Simulation summary

Interstitial Zr in Mg6ZrO8 (Fm-3m) was studied in HSE06 hybrid DFT (remark: further charges may be stable; The perfect crystal gains by a distortion that a defect or a carrier set off in another calculation, so it is probably unstable at 0 K, and these numbers are for the undistorted form), where its trap level E_t − E_v (3+/4+) equals 4.17 eV, its trap depth E_c − E_t (3+/4+) equals 2.04 eV, its trap level E_t − E_v (2+/3+) equals 4.84 eV, its trap depth E_c − E_t (2+/3+) equals 1.37 eV, its trap level E_t − E_v (+/2+) equals 5.42 eV and its trap depth E_c − E_t (+/2+) equals 0.79 eV.
Within HSE06 hybrid DFT, a P-site vacancy (V_P) in Zn2Si2AsP3 (C2) (crystallographic site 2b, atomic coordinates (0, 0.74, 0.5)) is found to have a trap level E_t − E_v (0/+) of 0.82 eV, a trap depth E_c − E_t (0/+) of 1.08 eV, a trap level E_t − E_v (−/0) of 0.93 eV and a trap depth E_c − E_t (−/0) of 0.97 eV.
F replacing Te (F_Te) in SbAsTeSe2 (R3m) was studied in r2SCAN+rVV10 with HSE06 band edges (remark: further charges may be stable), where its trap level E_t − E_v (−/+) equals 0.48 eV and its trap depth E_c − E_t (−/+) equals 0.01 eV.
Within HSE06 hybrid DFT, a Mg interstitial defect (Mg_i) in wurtzite gallium(III) nitride (P6_3mc) (remark: further charges may be stable) is found to have a trap level E_t − E_v (+/2+) of 3.09 eV, a trap depth E_c − E_t (+/2+) of 0.11 eV and a trap depth E_c − E_t (0/+) of 0.03 eV.